{"formula": "BaScIrO6", "sg": "No. 149", "case": "neutral native iridium interstitial, 27 atoms per supercell", "xc": "GGA-PBEsol", "electronic density of states near the Fermi level (within about 0.4 eV) [states/eV per atom]": 0.395, "near-E_F spin polarization [%]": -2.61, "M_tot per cell [μ_B]": 8.739, "highest spin magnetic moment among all atomic sites [μ_B]": 1.265}
{"formula": "Y2ZnSb4", "sg": "No. 115", "case": "neutral zinc on the antimony site (site 2 of 3), 28 atoms per supercell", "xc": "r²SCAN", "electronic density of states near the Fermi level (within about 0.4 eV) [states/eV per atom]": 0.290}
{"formula": "Ta2Nb2W7Mo", "sg": "P3m1", "xc": "r²SCAN", "electronic density of states near the Fermi level (within about 0.4 eV) [states/eV per atom]": 0.460}
{"formula": "Mg2NiAg", "sg": "No. 225", "case": "neutral magnesium vacancy, 32 atoms per supercell", "xc": "optB88-vdW", "electronic density of states near the Fermi level (within about 0.4 eV) [states/eV per atom]": 0.448}
{"formula": "FePtPdNi5", "sg": "No. 38", "case": "zinc-on-platinum substitution, site fraction 1/4", "xc": "GGA-PBEsol", "electronic density of states near the Fermi level (within about 0.4 eV) [states/eV per atom]": 1.128, "M_tot per cell [μ_B]": 25.38, "highest spin magnetic moment among all atomic sites [μ_B]": 2.998}
{"formula": "Hf3Si2", "sg": "No. 127", "case": "neutral native hafnium interstitial, 30 atoms per supercell", "xc": "optB88-vdW", "electronic density of states near the Fermi level (within about 0.4 eV) [states/eV per atom]": 0.499}
{"formula": "Nb5Te", "sg": "No. 65", "xc": "GGA-PBEsol", "electronic density of states near the Fermi level (within about 0.4 eV) [states/eV per atom]": 0.800}
{"formula": "Hf6TiN7", "sg": "R-3m", "case": "Zr substituting for Hf (site 1 of 3), 5.56% Zr", "xc": "GGA-PBEsol", "electronic density of states near the Fermi level (within about 0.4 eV) [states/eV per atom]": 0.322}
{"formula": "ScRh2Pt", "sg": "No. 123", "case": "hafnium-on-scandium substitution, site fraction 1/8", "xc": "r2SCAN+SOC", "electronic density of states near the Fermi level (within about 0.4 eV) [states/eV per atom]": 0.805}
{"formula": "CaPd2In7", "sg": "No. 139", "xc": "MS-B86bl", "electronic density of states near the Fermi level (within about 0.4 eV) [states/eV per atom]": 0.359}
{"formula": "Ta2Mo2Se7Te", "sg": "No. 6", "case": "neutral molybdenum on the tantalum site (next to 4 Se and 2 Te), 24 atoms per supercell", "xc": "rVV10", "electronic density of states near the Fermi level (within about 0.4 eV) [states/eV per atom]": 0.558}
{"formula": "FeNiGa6", "sg": "Pmn21", "xc": "SCAN+rVV10", "electronic density of states near the Fermi level (within about 0.4 eV) [states/eV per atom]": 0.319}
{"formula": "AlB2-type TaB2", "sg": "P6/mmm", "xc": "r²SCAN", "electronic density of states near the Fermi level (within about 0.4 eV) [states/eV per atom]": 0.321}
{"formula": "Zr6CoSi2", "sg": "No. 157", "case": "neutral oxygen interstitial defect, 27 atoms per supercell", "xc": "HISS", "electronic density of states near the Fermi level (within about 0.4 eV) [states/eV per atom]": 0.666}
{"formula": "Rh5Si3", "sg": "No. 55", "xc": "optB88-vdW", "electronic density of states near the Fermi level (within about 0.4 eV) [states/eV per atom]": 0.474}
{"formula": "CuNiIrS4", "sg": "Imma", "xc": "AM05", "electronic density of states near the Fermi level (within about 0.4 eV) [states/eV per atom]": 0.519}